Computed values

- monoclinic KNa5H4F2 in C2/m: HSE06 theoretical band gap 4.48 eV
- tetragonal Cs2SeBr2Cl4 in I4/mmm: HSE06 theoretical band gap 2.72 eV
- matlockite-type lead fluoroiodide: HSE06 theoretical band gap 2.63 eV
- tetragonal ordered Mg0.5Zn0.5Te in P-4m2: G0W0 with spin-orbit coupling theoretical band gap 2.82 eV